First-principles data

With PBEsol, we obtain for MoTiSi₂C₄ (space group P3m1) a mean atomic volume of 11.6 Å³/atom.
Calculations on HfAgF6 (space group Fm-3m) with r2SCAN-L yield a density of electronic states g(E) within roughly 0.2 eV on either side of the Fermi level of 0.729 states/eV per atom.